- thermal ALD of rhodium films on Rh(111) from RhCl₃, with NH₃ as the second reactant, doses: 10 Pa for 2 s then 100 Pa for 10 s, with 5 s purges: a mean-field microkinetic model on r2SCAN+rVV10//rev-vdW-DF2 (worse than guessing on published processes) (remark: this model missed its lab check; depends on steps whose barriers are unknown; the slab's lower magnetic state isn't used; no growth of Rh; that may be false, as this functional puts deposition too far uphill; not yet steady) net Rh growth per cycle (200 °C) 0.00 atoms/nm²
- thermally driven atomic layer deposition of RhSi on RhSi(011) (MnP prototype, b < a < c, Si termination) with the RhH(PF₃)₄ half-cycle followed by the SiH₃Cl half-cycle, doses: 10 Pa for 2 s then 100 Pa for 10 s, with 5 s purges: a mean-field microkinetic model on optB88-vdW//rev-vdW-DF2 (worse than guessing on published processes) (remark: this model missed its lab check; growth from the precursor alone may be false; no growth of RhSi, with solid SiP favoured; that may be false, as this functional puts deposition too far uphill; not yet steady) net Rh growth per cycle (200 °C) 0.036 atoms/nm², net Si growth per cycle (200 °C) 0.049 atoms/nm²